First-principles data

PBEsol ΔSCF on r²SCAN+rVV10 geometries predicts that an N atom (bonded to H, C and Si) of intact adsorbed SiH2(NHtBu)2 on clean NiSi(010) surface (indexed in Pnma with b as the shortest axis) (coverage 0.44 per nm²) (remark: its lab check passed, but had no case like this; the thin slab distorts; the surface is metastable, as it has a lower form) has a BE(N 1s) relative to the Fermi edge with single-line experimental calibration of 398.67 eV.
r²SCAN ΔSCF on r²SCAN+rVV10 geometries predicts that an N atom (in C2H6N; bonded to 2 C, and to 2 W of the surface) of the adsorbed product of the step Ta(NMe2)5 → Ta(NMe2)4* + NMe2* on W(110) (clean surface) (coverage 0.88 per nm²) (remark: its lab check passed, but had no case like this; the product may have lower forms) has a BE(N 1s) relative to the Fermi edge with single-line experimental calibration of 398.77 eV.
r²SCAN ΔSCF on r²SCAN+rVV10 geometries gives a surface N atom (bonded to 2 Al, and to C of the adsorbate; 0.1 Å above the adsorbate-free surface's top heavy atom) beside intact adsorbed Mo(CO)6 on clean AlN(10-10) (coverage 1.08 per nm²) (remark: its lab check passed, but had no case like this; a bond of the surface opens) a BE(N 1s) relative to E_vac of the surface prior to adsorption (single-line experimental calibration) of 401.52 eV, a ΔEB(N 1s) relative to the substrate line of 0.41 eV, an initial-state contribution to the substrate-referenced nitrogen 1s binding-energy shift of 0.32 eV and a N 1s final-state shift vs. the substrate line of 0.09 eV.
HSE06 ΔSCF on r²SCAN+rVV10 geometries gives an N atom (in C16H41HfN4; bonded to H, 2 C and Hf; donating an H bond to O) of reacted Hf(NEt2)4 (turned into C16H41HfN4 (with H from the slab, on O)) on hydroxylated monoclinic ZrO2(-111), with 4.5 bridging OH per nm² (coverage 0.56 per nm²) (remark: its lab check passed, but had no case like this; other products may be lower) a BE(N 1s) relative to E_vac of the surface prior to adsorption (single-line experimental calibration) of 404.10 eV.
HSE06 ΔSCF on r²SCAN+rVV10 geometries gives an N atom (bonded to 2 N) of intact adsorbed benzotriazole on clean (100) surface of germanium with p(2×2) ordering of buckled dimers (coverage 0.78 per nm²) (remark: its lab check passed, but had no case like this; less sure, as electrons probably drifted into a level that the hole pulls down) a BE(N 1s) relative to E_vac of the surface prior to adsorption (single-line experimental calibration) of 405.39 eV.
PBEsol ΔSCF on r²SCAN+rVV10 geometries predicts that an N atom (in C6H14N; bonded to 2 C, and to Ti of the surface) of the adsorbed product of the step SiH3(NiPr2) → SiH3* + NiPr2* on clean TiN(100) (coverage 0.86 per nm²) (remark: its lab check passed, but had no case like this; the product may have lower forms) has a BE(N 1s) relative to the Fermi edge with single-line experimental calibration of 397.73 eV and a ΔEB(N 1s) relative to the substrate line of 0.30 eV.
PBEsol ΔSCF on r²SCAN+rVV10 geometries predicts that an N atom (in C12H29N3Ta; bonded to 2 C and Ta; one of 2 alike) of the adsorbed product of the step O-H* + Ta(NtBu)(NEt2)3 → O-Ta(NtBu)(NEt2)2* + HNEt2 on hydroxylated α-Al2O3(0001) surface with 15.3 bridging OH groups per nm² (coverage 0.73 per nm²) (remark: its lab check passed, but had no case like this; the product may have lower forms) has a BE(N 1s) relative to E_vac of the surface prior to adsorption (single-line experimental calibration) of 401.59 eV.
r²SCAN ΔSCF on r²SCAN+rVV10 geometries predicts that an N atom (bonded to 2 C and Si, and to Si of the surface; N-C 1.51 to 1.52 Å, N-Si 1.93 Å, N-surface Si 1.86 Å) of intact adsorbed SiH2(NEt2)2 on bare β-Si3N4(0001) (coverage 0.67 per nm²) (remark: its lab check passed, but had no case like this; the surface is metastable, as it has a lower form; partly dissociated, with a bond stretched by over 18%; at best metastable, as a reacted form is lower) has a BE(N 1s) relative to E_vac of the surface prior to adsorption (single-line experimental calibration) of 405.15 eV, a ΔEB(N 1s) relative to the substrate line of 2.51 eV, an initial-state contribution to the substrate-referenced nitrogen 1s binding-energy shift of 2.33 eV and a N 1s final-state shift vs. the substrate line of 0.18 eV.
RPBE ΔSCF on r²SCAN+rVV10 geometries predicts that a surface N atom (bonded to 3 Ta, and to Mo of the adsorbate; 0.1 Å above the adsorbate-free surface's top heavy atom) beside the adsorbed product of the step N-H* + MoO2Cl2 → N-MoO2Cl* + HCl on θ-TaN(0001), with a full layer of NH in the places of the next N (coverage 1.12 per nm²) (remark: its lab check passed, but had no case like this; an idealized termination; the program warned about the relaxation's electronic state; the slab is probably too thin, so it may be 0.4 eV off; the product may have lower forms) has a BE(N 1s) relative to the Fermi edge with single-line experimental calibration of 396.67 eV and a ΔEB(N 1s) relative to the substrate line of -1.35 eV.
r²SCAN ΔSCF on r²SCAN+rVV10 geometries predicts that an N atom (bonded to 3 H, and to Cu of the surface) of intact adsorbed NH3 on Cu(100) (clean surface) (coverage 0.99 per nm²) has a BE(N 1s) relative to the Fermi edge with single-line experimental calibration of 400.22 eV.
r²SCAN ΔSCF on r²SCAN+rVV10 geometries gives an N atom (in C7H14HfN3; bonded to H, N and Hf; accepting an H bond from O, donating an H bond to O) of the adsorbed product of the step O-Hf(C5H5)(NMe2)2* + N2H4 → O-Hf(C5H5)(NMe2)(NHNH2)* + HNMe2 (earlier: HfCp(NMe2)3 binds at O-H and loses NMe2 as HNMe2) on α-cristobalite SiO2(101) with 4.9 Q³ silanols/nm² (coverage 0.61 per nm²) (remark: its lab check passed, but had no case like this; the product may have lower forms) a BE(N 1s) relative to E_vac of the surface prior to adsorption (single-line experimental calibration) of 404.56 eV.
HSE06 ΔSCF on r²SCAN+rVV10 geometries predicts that an N atom (in a molecule with no bond to the surface; bonded to 2 H and C; accepting an H bond from O, donating an H bond to O) of intact adsorbed BuNH2 on (OH + H)/Si(100)-(2×1) (one pair per dimer, all OH on one side of the row) (coverage 0.85 per nm²) (remark: the surface is metastable, as it has a lower form) has a BE(N 1s) relative to E_vac of the surface prior to adsorption (single-line experimental calibration) of 403.67 eV.
r²SCAN ΔSCF on HSE06 geometries predicts that an added N atom (bonded to 1 Ga at 1.78 Å, 2 Al at 1.83 to 1.95 Å and 1 In at 2.34 Å; 0.2 Å into the amorphous Al2O3 from the interface) at an O vacancy with 2 N in place of 2 O beside it (charge 0; 0.6 Å into the amorphous InGaZnO4 from the interface) in a stack of a-Al2O3-coated a-InGaZnO4 (remark: atoms' shifts narrowly missed their lab check; one small model of the interface; includes a wider rearrangement of the stack) has a core-level N 1s binding energy (on a scale that puts the mean O 1s line of the amorphous Al2O3 at 531 eV, calibrated to one measured line of each element) of 396.42 eV.
PBEsol ΔSCF on r²SCAN+rVV10 geometries predicts that an N atom (in C6H18HfN3; bonded to 2 C and Hf; one of 3 alike) of the adsorbed product of the step N-H* + Hf(NMe2)4 → N-Hf(NMe2)3* + HNMe2 on GaN(10-10) with one NH2 adsorbed at each top-layer Ga site and one H at each top-layer N site (coverage 1.01 per nm²) (remark: its lab check passed, but had no case like this; the product may have lower forms) has a BE(N 1s) relative to E_vac of the surface prior to adsorption (single-line experimental calibration) of 401.56 eV and a ΔEB(N 1s) relative to the substrate line of 0.33 eV.
RPBE ΔSCF on r²SCAN+rVV10 geometries predicts that an N atom (bonded to 2 C and Hf; one of 2 alike) of intact adsorbed HfCp(NMe2)3 on bare Al(111) (coverage 0.91 per nm²) (remark: its lab check passed, but had no case like this; the hole is probably overscreened in this small cell; a charge-transfer final state, so the main line may lie higher) has a BE(N 1s) relative to the Fermi edge with single-line experimental calibration of 399.33 eV.
PBEsol ΔSCF on r²SCAN+rVV10 geometries gives an N atom (bonded to 2 C and Mo) of intact adsorbed Mo(NMe2)4 on Mo(110) (clean surface) (coverage 0.89 per nm²) (remark: its lab check passed, but had no case like this; partly dissociated, with a bond stretched by over 18%) a BE(N 1s) relative to the Fermi edge with single-line experimental calibration of 398.13 eV.
HSE06 ΔSCF on r²SCAN+rVV10 geometries predicts that an N atom (in C7H18NSi, which has no bond to the surface; bonded to H, 2 C and Si; donating an H bond to O) of reacted trimethyl(pyrrolidino)silane (turned into C7H18NSi (with H from the slab, with no bond to the surface)) on hydroxylated anatase TiO2(001) at a terminal OH coverage of 4.7 nm⁻² (coverage 0.78 per nm²) (remark: its lab check passed, but had no case like this; the real surface's full reconstruction is left out; other products may be lower) has a BE(N 1s) relative to E_vac of the surface prior to adsorption (single-line experimental calibration) of 406.45 eV.
HSE06 ΔSCF on r²SCAN+rVV10 geometries gives an N atom (bonded to 2 C and Ta; one of 4 alike) of intact adsorbed Ta(NMe2)5 on OH-terminated amorphous HfO2 (6.7 OH nm⁻²) (coverage 0.84 per nm²) (remark: its lab check passed, but had no case like this; one small patch, and a learned potential made the glass; a bond of the surface opens) a BE(N 1s) relative to E_vac of the surface prior to adsorption (single-line experimental calibration) of 402.45 eV.
HSE06 ΔSCF on r²SCAN+rVV10 geometries gives an N atom (in C6H18N3Ta; bonded to 2 C and Ta; N-C 1.44 Å, N-Ta 2.08 Å; one of 2 alike) of the adsorbed product of the step O-H* + O-Ta(NMe2)4* → (O)2Ta(NMe2)3* + HNMe2 (earlier: Ta(NMe2)5 binds at O-H and loses NMe2 as HNMe2) on hydroxyl-covered hexagonal La2O3(0001) bearing 10.0 OH groups per square nanometer (coverage 0.83 per nm²) (remark: its lab check passed, but had no case like this; one of several forms of this termination; the surface is metastable, as it has a lower form; the product may have lower forms; a little less sure, as it converged slowly) a BE(N 1s) relative to E_vac of the surface prior to adsorption (single-line experimental calibration) of 400.81 eV.
HSE06 ΔSCF on r²SCAN+rVV10 geometries gives an N atom (in C6H18N3Ti; bonded to 2 C and Ti) of the adsorbed product of the step O-H* + Ti(NMe2)4 → O-Ti(NMe2)3* + HNMe2 on hydroxylated bixbyite In2O3(111), with 3.4 bridging OH per nm² (coverage 0.56 per nm²) (remark: its lab check passed, but had no case like this; the product may have lower forms) a BE(N 1s) relative to E_vac of the surface prior to adsorption (single-line experimental calibration) of 402.60 eV.
HSE06 ΔSCF on r²SCAN+rVV10 geometries gives an N atom (bonded to 2 C and Hf) of intact adsorbed Hf(NMe2)4 on 4H-SiC slab with a bare (11-20) face (coverage 0.93 per nm²) (remark: its lab check passed, but had no case like this; partly dissociated, with a bond stretched by over 18%) a BE(N 1s) relative to E_vac of the surface prior to adsorption (single-line experimental calibration) of 404.47 eV.
PBEsol ΔSCF on r²SCAN+rVV10 geometries predicts that an N atom (in a molecule with no bond to the surface; bonded to 2 C and Si; accepting an H bond from O) of intact adsorbed SiH3(NiPr2) on OH-terminated amorphous InGaZnO4 (6.9 OH nm⁻²) (coverage 0.86 per nm²) (remark: its lab check passed, but had no case like this; one small patch, and a learned potential made the glass; the surface is metastable, as it has a lower form) has a BE(N 1s) relative to E_vac of the surface prior to adsorption (single-line experimental calibration) of 403.45 eV.
PBEsol ΔSCF on r²SCAN+rVV10 geometries gives an N atom (in C4H12N2Si; bonded to 2 C and Si, and to Ir of the surface) of reacted SiH2(NMe2)2 (split into C4H12N2Si (on Ir and O), H (on O) and H (on Ir)) on Ir(111) with one fcc-bound O atom per four top-layer Ir atoms (2×2 periodicity) (coverage 0.98 per nm²) (remark: its lab check passed, but had no case like this; other products may be lower) a BE(N 1s) relative to the Fermi edge with single-line experimental calibration of 399.01 eV.
r²SCAN ΔSCF on r²SCAN+rVV10 geometries predicts that an N atom (bonded to 2 C and Ta; N-C 1.43 to 1.45 Å, N-Ta 2.04 Å; one of 4 alike) of intact adsorbed Ta(NMe2)5 on bare C54-TiSi2(001) (coverage 0.64 per nm²) (remark: its lab check passed, but had no case like this; the thin slab distorts; the surface is metastable, as it has a lower form; at best metastable, as a reacted form is lower; the hole is probably overscreened in this small cell) has a BE(N 1s) relative to the Fermi edge with single-line experimental calibration of 398.54 eV.